Simulation summary

formula & symmetry & functional & remark & result \\
\hline
PuHCl$_6$ & C2/c, monoclinic & r2SCAN+rVV10 shifted to the HSE06 gap & - & n$_∞$ 1.95; ε$_∞$ 3.80; n(589 nm) 2.17; birefringence Δn at long wavelengths 0.256; 589 nm birefringence 0.376; lowest photon energy with direct absorption coefficient α$_{dir}$ ≥ 1 μm⁻¹ 2.29 eV \\
K$_4$B$_{10}$O$_{15}$(OH)$_4$ & C2/c, monoclinic & r2SCAN & - & C44 19.5 GPa; C55 31.7 GPa; C66 21.2 GPa; C15 21.3 GPa; C25 -7.8 GPa; C35 15.7 GPa \\
MnFeAl$_{12}$ & Amm2, orthorhombic & r2SCAN & - & C44 80.0 GPa; C55 76.2 GPa; C66 51.0 GPa \\
Hf$_2$TiC$_3$ & P$\bar{3}$m1, trigonal & r2SCAN & metallic, and in good metals electrons carry most of the heat & carrier thermal conductivity at 300 K according to the Wiedemann–Franz law 52 W/mK; K/G 1.31; speed of sound (longitudinal) 6.93 km/s; transverse elastic wave velocity v$_t$ 4.27 km/s; Debye-averaged speed of sound 4.71 km/s; Debye temperature θ$_D$ 617 K; κ$_L$,min 1.7 W/mK \\
Zr$_6$C$_4$P & Cmcm, orthorhombic & r2SCAN & - & (ρλ)_max (worst transport axis) 92.5 ×10⁻¹⁶ Ω m² \\
Ba$_6$Sr$_8$Ir & R$\bar{3}$, rhombohedral & r2SCAN & - & magnetization 0.008 T; spin polarization at the Fermi level 6 % \\
HgNi5Br12 & C2/m & r2SCAN+U+rVV10 & - & volume 24.6 Å3/atom \\
TlFeMo$_2$O$_8$ & P$\bar{3}$m1, trigonal & HSE06 & - & calculated VBM–CBM gap 3.57 eV \\
Sr$_2$Pd$_3$InGa$_4$ & P$\bar{4}$m2, tetragonal & r2SCAN & - & bare plasma frequency ω$_{pl}$ 4.71 eV; Fermi-surface rms average of v$_F$ 5.67 ×10⁵ m/s; interconnect figure of merit ρλ 13.1 ×10⁻¹⁶ Ω m²; minimum unscreened plasma frequency 3.04 eV; maximum plasma frequency 5.35 eV; electrical resistivity times electron mean free path (ρ·λ) for transport along the best axis 10.2 ×10⁻¹⁶ Ω m² \\
(C$_4$N$_2$S$_6$F$_4$)(AsF$_6$)$_2$ & P$\bar{1}$, triclinic & r2SCAN+rVV10 & - & energy separation ΔE to the next valence band 1.66 eV \\
La2Pd3CuP4 & P-4m2 & r2SCAN & - & imaginary part of the interband dielectric function at 0.5 eV 52; imaginary part of the interband dielectric function at 0.75 eV 47; imaginary part of the interband dielectric function at 1 eV 27; imaginary part of the interband dielectric function at 1.25 eV 18; imaginary part of the interband dielectric function at 1.5 eV 12; imaginary part of the interband dielectric function at 2 eV 11 \\
TaPt$_{14}$Cu & P4/mmm, tetragonal & r2SCAN & - & (ρλ)_max (worst transport axis) 9.95 ×10⁻¹⁶ Ω m² \\